DFT results

HSE06 gives Si (silicon) a calculated min. direct gap of 3.343 eV. Experiment gives it a smallest direct gap of 3.4 eV (298 K, at Γ).
PBE gives FeNi [P4/mmm] a density of states within about 0.2 eV of the Fermi energy of 1.095 states/eV per atom, an electron spin polarization in an energy window around EF of -45.64 % and a largest on-site spin moment of 2.378 μ_B. Experiment gives Fe0.5Ni0.5 (alloy, Fm-3m) an ordered moment of 2.54 μB (single crystal, for Fe, 300 K, disordered, neutron scattering).
PW91 gives Nowotny–Juza lithium zinc phosphide a calculated min. direct gap of 1.733 eV.
LAK gives Co2Li9Sr [P6/mmm] a net magnetic moment μ of 0.33 μB per atom.
MACE-MPA-0 (machine-learned potential) predicts that Co2NF [P-4m2] (at 5 GPa) (remark: doubtful: it relaxed to a cell whose proportions differ from the given one's by over 8%) has a V/N of 12.7 Å³/atom.
GFN1-xTB (tight binding) gives wurtzite gallium arsenide [P6_3mc] (-1.5% strain applied along the [11-20] axis) a lowest zone-centre optic mode frequency (negative when imaginary) of 46.20 cm^-1.
PET-OMat-S (machine-learned potential) predicts that VMn3Cu2O8 [R-3m] has a V/N of 11.0 Å³/atom.
PBE predicts that Nb2PbLi2O7 [I4/mmm] has a formation energy from the elements of -2.30 eV per atom.
PBEsol gives YNbO4 [P21] (+0.75% uniaxial strain along [001]) an effective mass of electrons of 1.61 m₀.
PET-OMat-S (machine-learned potential) predicts that IrPtGe2 [Pmn21] (at 9 GPa) has a V/N of 15.6 Å³/atom.
SevenNet-0 (machine-learned potential) predicts that ZrFeO3 [R3c] has a V/N of 12.3 Å³/atom.
CHGNet 0.3.0+D3(BJ) (machine-learned potential) gives Sb2Te3 (antimony telluride) [R-3m] (-0.5% equibiaxial strain in (0001)) a strain energy Es of 0.086 meV/atom and a mean in-plane stress σ∥ (positive = tensile) of -0.092 GPa.
PBE predicts that trirutile nickel tantalate has a net magnetic moment μ of 0.22 μB per atom.
PBE+D4 predicts that Na6Te2O8FCl [Fm-3m] has a formation energy from the elements of -1.62 eV per atom.
LDA predicts that Ni6PdMn [P4/mmm] has a net magnetic moment μ of 0.72 μB per atom.
PET-OMat-S (machine-learned potential) predicts that NaLiClBr [R3m] has a V/N of 22.0 Å³/atom.
rVV10 predicts that Ga3InN3Sb [P3m1] (-2.4% equibiaxial strain in (0001)) has a V/N of 16.0 Å³/atom.
LDA predicts that Ba3NAs [Pm-3m] (+0.5% uniaxial strain along [111]) has a calculated VBM–CBM gap of 0.00 eV.
r²SCAN gives Hf2SrBaO6 [P4/mmm] a calculated min. direct gap of 4.511 eV.
PBEsol predicts that Al3In4P3As4 [R3m] (+0.5% equibiaxial strain in (0001)) has an effective mass of electrons of 0.05 m₀.
r²SCAN predicts that Pb2SiGe3 [Cm] has a mass density of 6.583 g/cm³, a mean NN distance of 2.510 Å, a lattice parameter a of 14.11 Å, a cell length b of 4.275 Å, a length of lattice vector c of 6.108 Å and a conventional-cell β of 115.2 degrees.
PBEsol gives ZrVTe8 [P422] (+0.5% uniaxial strain along [110]) a density of states within about 0.2 eV of the Fermi energy of 0.386 states/eV per atom, an electron spin polarization in an energy window around EF of 17.42 %, a largest on-site spin moment of 0.618 μ_B, a strain energy Es of 0.204 meV/atom and a uniaxial stress (tension positive) of 0.361 GPa.
AM05 gives TiAl (titanium aluminide) [P-6m2] (external pressure of 8 GPa) a density of states within about 0.2 eV of the Fermi energy of 1.167 states/eV per atom and an average Fermi velocity of 3.110 10⁵ m/s.
SevenNet-l3i5+D3(BJ) (machine-learned potential) predicts that Sc2BiAlO6 [P-6m2] has an elastic stiffness coefficient c11 of 188.1 GPa, an elastic stiffness coefficient c12 of 191.0 GPa, an elastic stiffness coefficient c13 of 89.80 GPa, an elastic stiffness coefficient c33 of 201.8 GPa and an elastic stiffness coefficient c44 of 47.97 GPa.